CaCo$_4$In$_6$ (I-42m, No. 121), (001) face, 4.8-Å-thick slab by PBEsol+DMFT => calculated band gap 0.00 eV
CdSn7O8 (Pmm2), sheet, 2 layers by hybrid DFT (HSE06) => calculated band gap 0.72 eV